N GB diffusion in bcc Mo (along the Σ3(111)[1-10] STGB) was studied in r²SCAN (remark: this method missed its lab check), where its segregation energy from its most stable site in bulk Mo (negative if bound) equals -2.46 eV.